Simulation summary

Formula; Space group; Case; Method; Remark; Result
the aqueous cleavage of the Si-C bond of SiF3-CH3 (a cluster model of a low-k organosilicate) by OH⁻; -; 2 further explicit waters, etchant at 1 mol/L, associative path; r²SCAN-D4/SMD//B3LYP-D4; this method missed its lab check; "activation free energy at 25 °C (largest rise from the reactants or any earlier minimum) 127.9 kJ/mol; log10 of the pseudo-first-order Eyring rate constant per bond in s⁻¹ at 25 °C and 1 mol/L etchant -9.6"
Ni2YGe2; #139; -; RPBE; not checked against measurements; "Sharvin conductance per unit area through the (001) plane 0.711 ×10¹⁵ S/m²; Sharvin conductance per unit area through the (100) plane 0.600 ×10¹⁵ S/m²; Sharvin conductance per unit area through the (110) plane 0.585 ×10¹⁵ S/m²; Sharvin conductance per unit area through the (101) plane 0.645 ×10¹⁵ S/m²; Sharvin conductance per unit area through the (111) plane 0.613 ×10¹⁵ S/m²; average Sharvin conductance per unit area over all plane orientations 0.655 ×10¹⁵ S/m²"
gas-phase ion-pair formation e⁻ + RuCp(allyl) → Ru(allyl)⁺ + Cp⁻ + e⁻; -; -; B2GP-PLYP-D3(BJ)//ωB97X-D3(BJ); not checked against measurements; thermochemical threshold Eth(0 K) 9.45 eV
beta-Si3N4; #176; nitrogen-on-silicon antisite, spin magnetic moments of 0 and 1 μB in charge states +1 and 0, respectively; DD-r²SCAN; "a lower electronic state was found; the carrier changes its orbital on the way; such barriers missed their lab check, and real ones can be far lower"; classical hole capture barrier at charge 0 from the configuration coordinate diagram 0.11 eV
Mo deposition on an Mo(110) substrate by thermal ALD with sequential exposures to MoO2Br2 and then Zn(C2H5)2; -; doses: 10 Pa for 2 s then 100 Pa for 10 s, with 5 s purges; a mean-field microkinetic model on rev-vdW-DF2 (worse than guessing on published processes); "this model missed its lab check; saturation is unsure, as dense layers rebuild the surface; no growth of Mo, with solid MoO2 favoured; that may be false, as this functional puts deposition too far uphill"; net growth per cycle of molybdenum at a deposition temperature of 300 °C 0.00 atoms/nm²
CuAu-ordered GaAlAs2; P-4m2; Mo on Al's site, an ordered alloy; DFT-HSE06; -; "nearest-neighbour distance dNN of Mo (neighbour: As), charge +1 2.46 Å; magnitude of the Mo displacement from its lattice site for defect charge +1 0.03 Å; nearest-neighbour distance dNN of Mo (neighbour: As), charge 0 2.45 Å; magnitude of the Mo displacement from its lattice site for defect charge 0 0.03 Å; nearest-neighbour distance dNN of Mo (neighbour: As), charge -1 2.43 Å; magnitude of the Mo displacement from its lattice site for defect charge -1 0.02 Å"
amorphous indium gallium zinc oxide with an atomic ratio of In:Ga:Zn = 2:2:1; -; Ga atom (bonded to 5 O at 1.87 to 1.98 Å), non-defective cell, melt-quench realization 2; DFT-r2SCAN; "such values missed their lab check; a learned potential made the glass"; "⁷¹Ga NMR quadrupolar coupling parameter C_Q -5.5 MHz; quadrupole asymmetry parameter η 0.75"
B2 OsTi; -; -; PBEsol + Boltzmann transport with electron-phonon scattering; the same calculation in r2SCAN missed its lab check on Hall coefficients for a constant mean free path; "295 K ordinary Hall coeff. (low field, − for electrons, + for holes) 10.2 ×10⁻¹⁰ m³/C; μ_Hall (T = 295 K, e-ph scattering only) 270 cm2/V·s"
Si–O bond cleavage in Si(OSiH3)F2-OSiH3 (a cluster model of SiO2) by aqueous NH2OH attacking through its O atom; -; 3 additional explicit waters, etchant concentration 1 mol/L, associative mechanism, alternative to the lowest-energy path located; LC-ωPBE-D3(BJ)/SMD//B3LYP-D4; this method missed its lab check; activation free energy at 25 °C (largest rise from the reactants or any earlier minimum) 46.5 kJ/mol
Ti2N; #136; Li dissolved, chemical-potential range limited by precipitation of the pure elements or by vacancies forming spontaneously, without other compounds as competing phases; RPBE on r²SCAN geometries; the same calculation in r2SCAN missed its lab check; "activation energy for Ti-vacancy-mediated diffusion at equilibrium under Ti-rich conditions, referenced to the most stable site 5.40 eV; Q (V_Ti mechanism, equilibrium, N-rich, from the most stable site) 3.63 eV"
TiSi; #62; fluorine trapped by the titanium vacancy, F neighboring 3 Ti and 3 Si, vacancy creation included, reference states: F2(g) for added F, elemental titanium for removed Ti; PBEsol on rescaled r²SCAN geometries; not checked against measurements; "heat of solution without zero-point correction 1.57 eV; heat of solution with the ZPE correction calculated in r2SCAN 1.58 eV"
a-Ta2O5; -; one Ar atom, deepest energy well in a single cell, centered 2.59 Å from the closest atom of the undisturbed matrix, with a closest contact of 2.76 Å between Ar and O; rev-vdW-DF2 on r²SCAN+rVV10 geometries; "not checked against measurements; a learned potential made the glass"; solution energy (relative to the free gas, negative if bound) 0.29 eV